Calculated properties

Crystal & Space group & Method & Result \\
\hline
Ca$_3$PdCu$_8$ & R3m & r2SCAN & imaginary part of the interband dielectric function at 3 eV 7.5; imaginary part of the interband dielectric function at 5 eV 5.1 \\
Sr3Ni2Zn9 & Immm & r2SCAN & volume-normalized absorption cross section of a small nanosphere in water (400–700 nm) 23 μm²/μm³; volume-normalized absorption cross section of a small nanosphere in water (700–1350 nm) 5.1 μm²/μm³ \\
SrIrGe & P$\bar{6}$m2 & r2SCAN & unscreened plasma frequency 4.98 eV; root mean square (RMS) electron velocity on the Fermi surface 5.67 ×10⁵ m/s; ρ·λ 12.7 ×10⁻¹⁶ Ω m²; lowest plasma frequency ω$_p$ 2.25 eV; ω$_p$,max 5.89 eV; ρ × λ (best axis) 9.50 ×10⁻¹⁶ Ω m² \\
ZrSn$_2$Br$_8$ & C2/m & r2SCAN+SOC & r2SCAN-calculated gap including spin-orbit effects 2.25 eV \\